DFT results

Crystal  Space group  System  Theory  Mean outward relaxation of the nearest neighbours around the defect [angstrom]  Maximum atomic displacement in the host lattice [angstrom]
HfTa5W6  C2/m  neutral W vacancy (14-fold site), 24-atom cell  r2SCAN meta-GGA  -0.018  0.144
SrIrCoO6  P312, No. 149  v_O^{0} center, 27 atoms/cell  r2SCAN meta-GGA  0.043  0.280
HfRh2Ga  I4/mmm  neutral Rh vacancy, 32-atom cell  r2SCAN meta-GGA  -0.028  0.089
HfTaSe2Te2  P-1, No. 2  Te_Se^{0} center (next to 2 Hf and 1 Ta), 24 atoms/cell  r2SCAN+D3(BJ)  0.064  0.084
NaYO2  C2/c  neutral Na-on-Y antisite (site 2 of 2), 32-atom cell  DFT (PBEsol)  0.138  0.172
Ge5Si2C  Cmm2, No. 35  Ge_C^{0} center, 32 atoms/cell  r2SCAN meta-GGA  0.371  0.395
ZrW2O8 (zirconium tungstate)  Pmn2_1, No. 31  W_Zr^{0} center, 44 atoms/cell  HSE06 hybrid DFT  -0.079  0.120
Pb3SnS2Se2  Cmmm  neutral Pb vacancy (next to 2 S and 4 Se), 32-atom cell  r2SCAN meta-GGA  0.140  0.448
MgIn2VO6  R3, No. 146  Mg_In^{0} center (site 2 of 2), 40 atoms/cell  r2SCAN meta-GGA  -0.041  0.145
LiYPo2  R-3m, No. 166  v_Li^{0} center, 28 atoms/cell  r2SCAN meta-GGA  -0.008  0.063
TaRu2Rh  P4/mmm, No. 123  Rh_Ta^{0} center, 32 atoms/cell  r2SCAN meta-GGA  -0.042  0.048
Ti5TaSb2  P-4m2  neutral Sb vacancy, 32-atom cell  r2SCAN meta-GGA  -0.136  0.958